crystal & space group & functional & remark & ΔH$_{mix}$ relative to LaCO$_{3}$F (P$\bar{6}$2m) and YCO$_{3}$F (P$\bar{6}$2m) [meV per atom] \\
\hline
La$_{2}$YC$_{3}$O$_{9}$F$_{3}$ & Amm2, no. 38 & HSE06 & doubtful: it includes the strain energy of another functional's geometry & 6.838 \\
LaY2C3O9F3 & Amm2 & r2SCAN & doubtful: the cell and its end members may not have kept one structure & 8.857 \\